{"compound": "cubic zirconium", "space_group": "Fm-3m, #225", "method": "GGA-PBE", "density of states within about 0.2 eV of the Fermi level [states/eV per atom]": 1.519, "mean Fermi velocity [10⁵ m/s]": 4.779, "Drude plasma energy (mean over directions) [eV]": 6.569, "resistivity times mean free path, ρλ (mean over directions) [10⁻¹⁶ Ω m²]": 5.901, "energy relative to the hcp structure [meV/atom]": 39.45}
{"compound": "tetragonal GaAl2N3", "space_group": "I4/mmm, #139", "method": "GGA-PBEsol", "mean electron effective mass [electron masses]": 0.45}
{"compound": "xenotime-type scandium phosphate", "method": "GGA-PBEsol", "shear modulus (Hill average) [GPa]": 84.94, "Young's modulus (Hill average) [GPa]": 217.9, "elastic constant C11 [GPa]": 291.5, "elastic constant C12 [GPa]": 44.29, "elastic constant C13 [GPa]": 120.2, "elastic constant C33 [GPa]": 403.1}
{"compound": "cubic Mo3Au", "space_group": "Fm-3m, #225", "method": "LDA", "density of states within about 0.4 eV of the Fermi level [states/eV per atom]": 1.136}